Calculated properties

interstitial hydrogen near the SiO2-on-Si0.75Ge0.25(001) interface, Si0.75Ge0.25 strained to Si, on the a-SiO2 side, 1.0 Å from interface 2, bonds: 1 O at charge +1, 1 Si at charge -1 / HISS (remark: one site in one model; shallow levels aren't counted; its rebonding leaves an atom further out short of a bond) / q(E_F = E_VBM), Si0.75Ge0.25: 1 e / q (E_F at Si0.75Ge0.25 CBM): -1 e